(101) surface of α-cristobalite SiO2 with a single-silanol density of 4.9 nm⁻², adsorbed product of the step O-VOCl2* + NH3 → O-VOCl(NH2)* + HCl (earlier: VOCl3 binds at O-H and loses Cl as HCl), coverage 0.61 per nm² / r2SCAN on r2SCAN+rVV10 geometries (remark: the product may have lower forms) / shift of the vacuum level by the adsorbate (relative to the adsorbate-free surface): 0.13 eV
hydroxylated monoclinic HfO2 (-111) facet with 2.3 terminal OH and 2.3 μ-OH groups per nm², intact adsorbed TaF5, coverage 0.76 per nm² / r2SCAN on r2SCAN+rVV10 geometries (remark: partly dissociated, with a bond stretched by over 18%; a bond of the surface opens) / shift of the vacuum level by the adsorbate (relative to the adsorbate-free surface): 0.42 eV
Si(100)-(2×1), with one OH and one H on each dimer, and every OH on the same side of the row, intact adsorbed H2O2, coverage 0.85 per nm² / r2SCAN on r2SCAN+rVV10 geometries (remark: the surface is metastable, as it has a lower form; at best metastable, as a reacted form is lower) / shift of the vacuum level by the adsorbate (relative to the adsorbate-free surface): 0.12 eV
pristine β-Si3N4(0001), intact adsorbed SiH(NMe2)3, coverage 0.67 per nm² / r2SCAN on r2SCAN+rVV10 geometries (remark: the surface is metastable, as it has a lower form; at best metastable, as a reacted form is lower) / shift of the vacuum level by the adsorbate (relative to the adsorbate-free surface): -1.55 eV